Calculations on a (100) slab of MgMnPd6 (I4mm) (5.8 Å film) with PBEsol yield an electronic density of states near the Fermi level (within about 0.2 eV) of 0.823 states/eV per atom, a spin polarisation in the vicinity of the Fermi level of 13.13 % and a maximum spin magnetic moment on a single atom of 4.102 Bohr magnetons.
With r2SCAN, we obtain for a (110) slab of Mg4Rh5Zn (P4/mmm) (4.3 Å film) an electronic density of states near the Fermi level (within about 0.2 eV) of 1.354 states/eV per atom.
With r2SCAN, we obtain for a (10-10) slab of MgFe2 (P63/mmc) (4.1 Å film) an electronic density of states near the Fermi level (within about 0.2 eV) of 0.804 states/eV per atom, a spin polarisation in the vicinity of the Fermi level of -63.48 % and a maximum spin magnetic moment on a single atom of 3.014 Bohr magnetons.
With MVS, we obtain for L12 Cu3Zn an electronic density of states near the Fermi level (within about 0.2 eV) of 0.272 states/eV per atom and a mean Fermi velocity ⟨v_F⟩ of 11.48 10⁵ m/s.
Calculations on a (110) slab of MnRh2Al (Fm-3m) (8.4 Å film) with HSE06 yield an electronic density of states near the Fermi level (within about 0.2 eV) of 0.223 states/eV per atom, a spin polarisation in the vicinity of the Fermi level of -30.81 % and a maximum spin magnetic moment on a single atom of 4.405 Bohr magnetons.
With mBEEF, we obtain for a (010) slab of Hf6In5Sb (Cmmm) (19.8 Å film) an electronic density of states near the Fermi level (within about 0.2 eV) of 0.620 states/eV per atom.
Calculations on the (11-20) surface of Hf4InC2As (P-6m2) (8.3 Å film) with BEEF-vdW yield an electronic density of states near the Fermi level (within about 0.2 eV) of 0.490 states/eV per atom.
With HSE06, we obtain for the (10-10) surface of Hf4CN3 (P-3m1) (8.2 Å film) an electronic density of states near the Fermi level (within about 0.2 eV) of 0.274 states/eV per atom.
Calculations on a (110) slab of NbFeIrAl (F-43m) (8.6 Å film) with HISS yield an electronic density of states near the Fermi level (within about 0.2 eV) of 0.213 states/eV per atom, a spin polarisation in the vicinity of the Fermi level of 56.71 % and a maximum spin magnetic moment on a single atom of 2.823 Bohr magnetons.
With r2SCAN, we obtain for the (110) surface of RuH (Fm-3m) (9.8 Å film) an electronic density of states near the Fermi level (within about 0.2 eV) of 0.752 states/eV per atom.
Calculations on a (100) film of Ti2NbC (about 10 Å thick (on the ordered crystal's own axes), with Cr for the outermost Ti) with HSE12s yield an electronic density of states near the Fermi level (within about 0.2 eV) of 0.408 states/eV per atom, a spin polarisation in the vicinity of the Fermi level of -3.83 % and a maximum spin magnetic moment on a single atom of 2.723 Bohr magnetons.
With HSE06, we obtain for a (11-20) slab of Sc4Ir2Si (R-3m) (11.3 Å film) an electronic density of states near the Fermi level (within about 0.2 eV) of 0.459 states/eV per atom.
With PBEsol, we obtain for RuIr (P-6m2) an electronic density of states near the Fermi level (within about 0.2 eV) of 0.877 states/eV per atom.
Calculations on a (100) slab of LaCoNiAs2 (I-4m2) (8.1 Å film) with HSE06 yield an electronic density of states near the Fermi level (within about 0.2 eV) of 0.256 states/eV per atom, a spin polarisation in the vicinity of the Fermi level of 46.09 % and a maximum spin magnetic moment on a single atom of 1.752 Bohr magnetons.
With LDA, we obtain for a (100) slab of MgLaPdSi2 (I-4m2) (10.4 Å film) an electronic density of states near the Fermi level (within about 0.2 eV) of 0.418 states/eV per atom.
Calculations on a (11-20) film of Zr3O (about 11 Å thick, with Hf for the outermost Zr) with MVS yield an electronic density of states near the Fermi level (within about 0.2 eV) of 0.632 states/eV per atom.
With HSE06, we obtain for a (100) slab of La2Ru2Al (Immm) (4.0 Å film) an electronic density of states near the Fermi level (within about 0.2 eV) of 0.589 states/eV per atom.
With r²SCAN+rVV10, we obtain for a (11-20) slab of Ni3N (P6322) (6.8 Å film) an electronic density of states near the Fermi level (within about 0.2 eV) of 0.680 states/eV per atom.
With LDA, we obtain for a (100) slab of Ag8Ge (I4/mmm) (8.6 Å film) an electronic density of states near the Fermi level (within about 0.2 eV) of 0.275 states/eV per atom.
With r²SCAN+rVV10, we obtain for a (110) slab of WMoAl2 (P4mm) (9.1 Å film) an electronic density of states near the Fermi level (within about 0.2 eV) of 0.451 states/eV per atom.
With HSE06, we obtain for Li3TbBi2 (P-3m1) an electronic density of states near the Fermi level (within about 0.2 eV) of 0.029 states/eV per atom, a spin polarisation in the vicinity of the Fermi level of 92.04 % and a maximum spin magnetic moment on a single atom of 6.070 Bohr magnetons.
Calculations on a (110) slab of Fe5Pt3PdNi (P4mm) (7.5 Å film) with r2SCAN yield an electronic density of states near the Fermi level (within about 0.2 eV) of 0.764 states/eV per atom, a spin polarisation in the vicinity of the Fermi level of -62.27 % and a maximum spin magnetic moment on a single atom of 3.471 Bohr magnetons.
With HSE06, we obtain for the (110) surface of Pd5Ag4Zn (P4/mmm) (4.0 Å film) an electronic density of states near the Fermi level (within about 0.2 eV) of 0.209 states/eV per atom.
With HISS, we obtain for a film with its surfaces parallel to the (101) planes of Ta3WMn2 (about 12 Å thick ({310} on the underlying cubic axes)) an electronic density of states near the Fermi level (within about 0.2 eV) of 0.312 states/eV per atom, a spin polarisation in the vicinity of the Fermi level of 37.57 % and a maximum spin magnetic moment on a single atom of 4.212 Bohr magnetons.
Calculations on the (100) surface of LaPtRhGe2 (P4/nmm) (4.3 Å film) with r²SCAN+SOC (remark: doubtful) yield an electronic density of states near the Fermi level (within about 0.2 eV) of 0.710 states/eV per atom.
Calculations on Ta4Ru3Al (P4/mmm) with HSE06 yield an electronic density of states near the Fermi level (within about 0.2 eV) of 0.685 states/eV per atom.
With MGGAC, we obtain for a (110) slab of Mg4In3 (Immm) (7.8 Å film) (remark: doubtful) an electronic density of states near the Fermi level (within about 0.2 eV) of 0.316 states/eV per atom.
Calculations on the (10-10) surface of MgSc2Hf (R-3m) (9.2 Å film) with PBEsol yield an electronic density of states near the Fermi level (within about 0.2 eV) of 1.376 states/eV per atom.
Calculations on a (11-20) slab of La2CoRhO6 (R-3) (11.2 Å film) with PBEsol yield an electronic density of states near the Fermi level (within about 0.2 eV) of 0.555 states/eV per atom, a spin polarisation in the vicinity of the Fermi level of -78.50 % and a maximum spin magnetic moment on a single atom of 2.356 Bohr magnetons.
With r²SCAN+rVV10, we obtain for the (001) surface of ZrNiGe (Pnma) (7.3 Å film) an electronic density of states near the Fermi level (within about 0.2 eV) of 0.787 states/eV per atom.
Calculations on a (001) slab of WHg2TlF6 (Immm) (9.7 Å film) with PBEsol yield an electronic density of states near the Fermi level (within about 0.2 eV) of 1.556 states/eV per atom.
Calculations on NbV2C (Cmcm) with vdW-DF3-opt1 yield an electronic density of states near the Fermi level (within about 0.2 eV) of 0.525 states/eV per atom.